DFT results

| Crystal | Symmetry | Method | Bandgap calculated with spin–orbit coupling (SOC) [eV] |
|---|---|---|---|
| RbPaTe₂ | R3̄m | r2SCAN+rVV10 | 0.00 |